Calculated properties

Crystal	System	Theory	Remark	Potential energy of interaction with the atoms 0.3 Å apart [eV]	Potential energy of interaction with the atoms 0.35 Å apart [eV]	Potential energy of interaction with the atoms 0.4 Å apart [eV]	Potential energy of interaction with the atoms 0.45 Å apart [eV]	Potential energy of interaction with the atoms 0.5 Å apart [eV]	Potential energy of interaction with the atoms 0.6 Å apart [eV]
pair of neutral Li and Mn atoms in vacuum	lowest electronic state found, relative to the separate atoms	scalar-relativistic MP2	not checked against measurements	703.7	477.5	335.9	244.3	182.9	108.4